Computed values

BP in F-43m, Frank partial of vacancy type, Burgers vector 1/3⟨111⟩, line along ⟨110⟩, fault plane (111), lowest core structure found, dipole array with cores 13 Å apart
functional: DFT (r2SCAN)
remark: not checked against measurements
smallest bond angle (at the B core): 89 degrees
largest bond angle (at the B core): 144 degrees
lowest change in an atom's Voronoi volume from the bulk (at the B core): -9.3 %
highest change in an atom's Voronoi volume from the bulk (at the B core): 21.6 %